Formula	Space group	System	Functional	Result
Ta4Nb3V	P4/mmm	-	PET-OMat-S (machine-learned potential)	second-order elastic constant C44 11.92 GPa; Poisson's ratio (Hill) 0.448; vL (polycrystal) 4.055 km s⁻¹; polycrystalline transverse sound velocity 1.250 km s⁻¹; θD from the mean sound velocity 162.7 K
Nb2GaC MAX phase	P63/mmc	+1.5% biaxial strain in the (0001) plane, other dimensions held	DFT-LDA	average DOS within approximately ±0.2 eV of the Fermi level 0.456 states/eV per atom